Calculated properties

| compound | symmetry | system | theory | remark | computed E$_{gap}$ [eV] | experiment |
|---|---|---|---|---|---|---|
| zirconium disulfide | #186 | - | HSE06+D3(BJ) | - | 1.5 | ZrS2 (1T, P-3m1): band gap 1.68 eV |
| Pb$_2$TeCl$_2$ | #164 | - | TASK | - | 2.6 | - |
| monoclinic indium monoselenide | - | +2.25% shear strain between [010] and [100] | r²SCAN50 | - | 3.8 | unstrained InSe (γ (InSe-I)): band gap 1.27 eV (298 K) |
| orthorhombic zinc silicon nitride | - | -0.5% biaxial strain in the (001) plane | HSE06 hybrid DFT | - | 5.0 | - |
| palmierite-type Ba$_3$P$_2$O$_8$ | - | +2.25% shear strain between [1-100] and [11-20] | HISS | - | 7.9 | - |
| phosphorus pentafluoride | #194 | at 1 GPa | HSE06+D3 | - | 10.1 | - |
| Pb4Cd2Se5Te | P-3m1 | +1.5% biaxial strain in the (0001) plane | r2SCAN meta-GGA | - | 0.6 | - |
| GaAlN$_2$ | #166 | - | HSE06 hybrid DFT | - | 3.7 | - |
| CdHgZn$_2$Te$_4$ | #156 | - | B3LYP | - | 1.4 | - |
| PtNi$_5$ | #123 | - | HSEsol | - | 0.0 | - |
| chalcopyrite copper gallium diselenide | #122 | +0.75% biaxial strain in the (110) plane | HSEsol | - | 1.4 | CuGaSe2 (I-42d): band gap 1.66 eV (bulk sample grown by CVD) |
| K2Sr2AsP | P-4m2 | on the lattice of K2Ba2AsP | HSE06 hybrid DFT | - | 1.5 | - |
| AgTlTe | Pnma | +1.6% biaxial strain in the (001) plane, other dimensions held | DFT-LDA | - | 0.6 | - |
| Ba2IrPdO6 | Fm-3m | - | DFT-LDA | not the ground state | 0.0 | - |
| TiMo2Al | Ama2 | - | HSE06 hybrid DFT | - | 0.0 | - |
| Fe2Sb2O7 | C2/m | on the lattice of Fe2As2O7 | HSE12s | doubtful: it relaxed to a cell whose proportions differ from the given one's by over 8% | 1.4 | - |
| scandium oxysulfide | #164 | -4.5% uniaxial strain along [0001] | QSGW | - | 4.8 | - |
| Ti2HfRh3 | P4/mmm | - | HSE06 hybrid DFT | - | 0.0 | - |
| HfIrCu | #63 | -1.6% biaxial strain in the (010) plane | HSE12+SOC | - | 0.0 | - |
| Cs$_2$Ag$_2$HfSeS$_3$ | #1 | - | DFT-LDA | - | 1.7 | - |
| Fe$_2$CoNiPd$_4$P$_4$ | #121 | +6.75% shear strain between [100] and [001] | WC | - | 0.0 | - |
| AlP | P42/mnm | - | r²SCANh | - | 2.7 | AlP (phase not stated): band gap 2.45 eV (approximate) |
| Ba$_2$MgH$_6$ | #164 | - | DD-PBE0 | - | 4.4 | - |
| Ga7AlN8 | P3m1 | - | HLE17 | - | 2.6 | - |